DFT results

The (110) surface of AuNiSb (F-43m) (4.2 Å film) was studied in HISS+SOC (remark: doubtful: it includes the strain energy of another functional's geometry), where its surface energy equals 0.98 J m-2.
Within AM05, the (11-20) surface of Pt3Cu (R-3m, rhombohedral) (6.8 Å thin film) (remark: doubtful: it includes the strain energy of another functional's geometry) is found to have a surface energy of 2.45 J m-2.
Within LDA, the (110) surface of V2WFe (Fm-3m) (8.3 Å film) (remark: doubtful: it includes the strain energy of another functional's geometry) is found to have a surface energy of 3.47 J m-2.
The (001) surface of Pd2Au4In3 (C2/c) (5.1 Å film) was studied in PBEsol, where its surface energy equals 0.81 J m-2.
Within HSE12, the (100) surface of Mg2LaZn2 (I4/mmm, tetragonal) (6.5 Å thin film) (remark: doubtful: it includes the strain energy of another functional's geometry) is found to have a surface energy of 0.97 J m-2.
Within r²SCAN, the (110) surface of Y2PtAg (P4/mmm) (9.9 Å film) is found to have a surface energy of 1.06 J m-2.
Within AM05, the (100) surface of Ge2Si2C (Imm2, orthorhombic) (5.4 Å thin film) (remark: doubtful: it includes the strain energy of another functional's geometry) is found to have a surface energy of 1.13 J m-2.
The (010) surface of Ga3P2As (Cc, monoclinic) (5.8 Å thin film) was studied in MACE-MPA-0 (machine-learned potential), where its surface energy equals 0.66 J m-2.
The (101) surface of Ag3Cu7 (P4/mmm, tetragonal) (5.6 Å thin film) was studied in PET-OMAD-S (machine-learned potential), where its surface energy equals 1.61 J m-2.
The (100) surface of LaVNiP2 (I-4m2) (5.7 Å film) was studied in r²SCAN+rVV10 (remark: doubtful: it includes the strain energy of another functional's geometry), where its surface energy equals 1.82 J m-2.
The (110) surface of WAu (Pm-3m) (4.5 Å film) was studied in PBEsol, where its surface energy equals 1.49 J m-2.
Within LDA, the (100) surface of V7Si (I4/mmm, tetragonal) (10.5 Å thin film) (remark: doubtful: it includes the strain energy of another functional's geometry) is found to have a surface energy of 2.76 J m-2.